Simulation summary

formula; system; theory; remark; minimum adsorbate–substrate bond length d(Cl–Cu) [Å]; d_max(Cl–Cu_surf) [Å]; z − z(top heavy atom of the adsorbate-free surface) [Å]
bare Cu(100); Cl atom (bonded to 4 Cu of the surface) of reacted SiHCl3 (split into Cl2HSi (on Cu) and Cl (on Cu)), coverage 0.99 per nm²; r2SCAN+rVV10; other products may be lower; 2.40; 2.52; 1.7